DFT results

* a-Si3N4 with 4.3 NH2/nm² and 4.3 NH/nm², tetraisopropoxohafnium adsorbed on a full inhibitor layer of acetic acid (bound by AcOH + NH2* → C2H3O2* + NH3; 4.3 per nm²), less one molecule per cell,, 1.16 nm² cell: ωB97M-V//r2SCAN+rVV10 (remark: not checked against measurements; crowded by its periodic images; one patch of a glass that a learned potential made; the slab has a lower form) molecular adsorption energy (negative if bound) -1.51 eV
* amorphous SiO2 with 4.1×10¹⁴ OH/cm², bis(ethylcyclopentadienyl)ruthenium adsorbed on a full inhibitor layer of bis(dimethylamino)dimethylsilane (bound by SiMe2(NMe2)2 + H* → SiC4H12N* + C2H7N; 2.1 per nm²), 1.45 nm² cell: r2SCAN+rVV10 (remark: not checked against measurements; one patch of a glass that a learned potential made; the slab has a lower form) molecular adsorption energy (negative if bound) -0.79 eV
* bare TiN(100) surface, isopropoxodimethylaluminium adsorbed, 1.16 nm² cell: RPBE//r2SCAN+rVV10 (remark: not checked against measurements) molecular adsorption energy (negative if bound) -0.72 eV
* bare Ru(0001), tetrakis(ethylmethylamido)hafnium adsorbed on a full inhibitor layer of pyridine (bound by pyridine → pyridine*; 2.5 per nm²), less one molecule per cell,, 1.57 nm² cell: optB88-vdW//r2SCAN+rVV10 (remark: not checked against measurements) molecular adsorption energy (negative if bound) -1.43 eV